DFT results

Within transition-state theory on optB88-vdW//r2SCAN+rVV10, the reaction [C2H3O2]* + Ru(EtCp)(NC4H4) → EtCp* + [C2H3O2]Ru(NC4H4)* (Ru(EtCp)(NC4H4) = (ethylcyclopentadienyl)(pyrrolyl)ruthenium) at a full inhibitor layer of acetic acid (bound by AcOH → C2H3O2* + ½ H2; 7.6 per nm²) on bare (0001) face of ruthenium (1.57 nm² surface unit cell, gas-phase pressure of 10 Pa) (remark: not checked against measurements; from a constrained structure, not a true saddle; the final products' energy is unknown; with estimated vibrations) is found to have a log₁₀ of the net reaction rate per surface site (s⁻¹) at 150 °C, side reactions ignored of -88.0, a log₁₀ of the net reaction rate per surface site (s⁻¹) at 250 °C, side reactions ignored of -71.4 and a log₁₀ of the net reaction rate per surface site (s⁻¹) at 350 °C, side reactions ignored of -60.1.
Within transition-state theory on HSE06-D3(BJ)//r2SCAN+rVV10, the reaction O-[C3H9Si]* + Hf(MeCp)2Me2 → O-Hf(MeCp)2Me* + [C3H9Si]Me (Hf(MeCp)2Me2 = dimethylbis(methylcyclopentadienyl)hafnium) at a full inhibitor layer of (dimethylamino)trimethylsilane (bound by SiMe3(NMe2) + H* → SiC3H9* + C2H7N; 2.8 per nm²), less one molecule per cell, on amorphous SiO2 with 4.1×10¹⁴ OH/cm² (1.45 nm² surface unit cell, gas-phase pressure of 10 Pa) (remark: not checked against measurements; a higher saddle may lie on the way; from a constrained structure, not a true saddle; one patch of a glass that a learned potential made; the slab has a lower form; with estimated vibrations) is found to have a log₁₀ of the net reaction rate per surface site (s⁻¹) at 150 °C, side reactions ignored of -33.7, a log₁₀ of the net reaction rate per surface site (s⁻¹) at 250 °C, side reactions ignored of -27.7 and a log₁₀ of the net reaction rate per surface site (s⁻¹) at 350 °C, side reactions ignored of -23.6.
The reaction MoOF4 → MoOF3* + F* on amorphous HfO2 with 6.7×10¹⁴ OH/cm² (1.19 nm² surface unit cell, gas-phase pressure of 10 Pa) was studied in transition-state theory on optB88-vdW//r2SCAN+rVV10 (remark: r2SCAN+rVV10 missed its lab check on sticking probabilities; a higher saddle may lie on the way; includes a rearrangement of the surface; one patch of a glass that a learned potential made; other bonds change too; the adsorbed molecule has a nearly broken bond; the product can fall back, so it assumes a further step that takes 1 s), where its log₁₀ of the net reaction rate per surface site (s⁻¹) at 150 °C, side reactions ignored equals -2.8, its log₁₀ of the net reaction rate per surface site (s⁻¹) at 250 °C, side reactions ignored equals -2.4, its log₁₀ of the net reaction rate per surface site (s⁻¹) at 350 °C, side reactions ignored equals -2.1 and its log₁₀ of the net reaction rate per surface site (s⁻¹) at 450 °C, side reactions ignored equals -2.0.
The reaction C4H9S* → C4H8 + SH* at a full inhibitor layer of butanethiol (bound by BuSH → C4H9S* + ½ H2; 6.1 per nm²) on bare (111) face of copper (cell footprint 1.48 nm²) was studied in transition-state theory on r2SCAN+rVV10 (remark: this method missed its lab check on layers' densities and losses; a higher saddle may lie on the way; its electronic state is in doubt; with estimated vibrations), where its log₁₀ of the net reaction rate per surface site (s⁻¹) at 150 °C, side reactions ignored equals -10.6, its log₁₀ of the net reaction rate per surface site (s⁻¹) at 250 °C, side reactions ignored equals -6.1, its log₁₀ of the net reaction rate per surface site (s⁻¹) at 350 °C, side reactions ignored equals -3.0 and its log₁₀ of the net reaction rate per surface site (s⁻¹) at 450 °C, side reactions ignored equals -0.8.